First-principles data

Dy2TiO5 [Pnma]; r2SCAN meta-GGA; electron mass (along b): 1.6 m_e; electron mass (along c): 1.8 m_e
SrGeS2 [Pm]; r2SCAN meta-GGA; electron mass (at 7° from the normal to the bc plane): 0.28 m_e; electron mass (along b): 0.44 m_e; electron mass (at 7° from c): 1.6 m_e